IrPt<sub>7</sub>Si<sub>2</sub> in Pmm2, orthorhombic, (001) surface plane | r²SCAN | specific surface energy 1.67 J/m²
ScZr<sub>2</sub>Al in P4/mmm, tetragonal, (113) surface plane | r²SCAN | specific surface energy 1.77 J/m²
CaLa7Ta7SeO32 in P1, (010) surface | r²SCAN | specific surface energy 1.00 J/m²
GdSc<sub>22</sub>AlTe<sub>12</sub>S<sub>24</sub> in Pm, monoclinic, (010) surface plane | r²SCAN+rVV10 | specific surface energy 0.52 J/m²
triclinic La16TbIr15O48 (001) surface in P1, triclinic | r²SCAN (remark: perhaps lowered by a distortion) | specific surface energy 1.37 J/m²
BaEuO<sub>2</sub> in R-3m, rhombohedral, (10-14) surface plane | r²SCAN | specific surface energy 0.47 J/m²
YSc2CdN in P4/mmm, (001) surface | r²SCAN | specific surface energy 1.31 J/m²
Zr<sub>4</sub>ON in I4<sub>1</sub>md, tetragonal, (100) surface plane | r²SCAN | specific surface energy 2.12 J/m²